DFT results

* non-crystalline In–Ga–Zn oxide with [In]:[Ga]:[Zn] = 10:1:1, O atom (bonded to 3 In at 2.03 to 2.17 Å), quenched structure 7, no defects: LAK on r2SCAN geometries (remark: such values missed their lab check; a learned potential made the glass) C_Q (e²qQ/h) of ¹⁷O 3.70 MHz
* amorphous In-Ga oxide (In:Ga = 3:1), O atom (neighbours In at 2.17 Å (which has 5 O), In at 2.27 Å (5 O), In at 2.28 Å (6 O), In at 2.39 Å (5 O); 2.44 Å from the defect) at interstitial H (charge -1; as H on metal; nearest metals In at 1.8 Å, In at 2.1 Å, In at 2.8 Å, In at 2.9 Å and In at 3.5 Å): LAK on r2SCAN geometries (remark: such values missed their lab check; a learned potential made the glass; usually not the lowest form at this charge) C_Q (e²qQ/h) of ¹⁷O 2.32 MHz, asymmetry η_Q of the quadrupole coupling tensor 0.75
* amorphous Ga-Zn oxide (Ga:Zn = 1:1), O atom (bonded to 1 Ga and 2 Zn; 3.11 Å from the defect) at an O vacancy holding two H (charge 0; as two H on metals; the missing O was bonded to 1 Ga and 2 Zn; nearest metals Ga at 1.8 Å, Zn at 2.0 Å, Zn at 2.1 Å, Zn at 2.8 Å and Zn at 3.7 Å): HSE06 on r2SCAN geometries (remark: such values missed their lab check; a learned potential made the glass) C_Q (e²qQ/h) of ¹⁷O 5.54 MHz
* In-Ga-O in the amorphous phase (In:Ga at. ratio 2:1), O atom (bonded to 3 In and 1 Ga; 3.24 Å from the defect) at interstitial H (charge +1; as a hydroxyl; nearest metals In at 2.3 Å, In at 2.5 Å, In at 2.8 Å, In at 2.8 Å and In at 2.8 Å): HSE06 on r2SCAN geometries (remark: such values missed their lab check; a learned potential made the glass) C_Q (e²qQ/h) of ¹⁷O -2.49 MHz
* non-crystalline In–Ga–Zn oxide with [In]:[Ga]:[Zn] = 1:4:1, O atom (bonded to 1 In, 2 Ga and 1 Zn; 3.35 Å from the defect) at an O vacancy (charge 0; the missing O was bonded to 2 Ga and 1 Zn; nearest metals Ga at 1.6 Å, Zn at 1.7 Å, Ga at 2.2 Å, Ga at 2.6 Å and In at 3.3 Å): r2SCAN (remark: such values missed their lab check; a learned potential made the glass) C_Q (e²qQ/h) of ¹⁷O -1.49 MHz, asymmetry η_Q of the quadrupole coupling tensor 0.38
* In-Ga-O in the amorphous phase (In:Ga at. ratio 1:5), O atom (bonded to 1 In and 2 Ga at 1.85 to 2.02 Å), quenched structure 8, no defects: LAK on r2SCAN geometries (remark: such values missed their lab check; a learned potential made the glass) C_Q (e²qQ/h) of ¹⁷O 5.04 MHz
* non-crystalline In–Ga–Zn oxide with [In]:[Ga]:[Zn] = 3:2:1, O atom (bonded to 2 In, 1 Ga and 1 Zn at 1.89 to 2.21 Å), quenched structure 7, no defects: r2SCAN with semicore states (remark: such values missed their lab check; a learned potential made the glass) C_Q (e²qQ/h) of ¹⁷O -1.98 MHz
* amorphous In-Zn oxide (In:Zn = 5:1), O atom (bonded to 3 In; 2.59 Å from the defect) at an O vacancy (charge +2; the missing O was bonded to 4 In; nearest metals In at 2.2 Å, In at 2.2 Å, In at 2.4 Å, In at 2.4 Å and In at 3.0 Å): LAK on r2SCAN geometries (remark: such values missed their lab check; a learned potential made the glass) C_Q (e²qQ/h) of ¹⁷O 4.43 MHz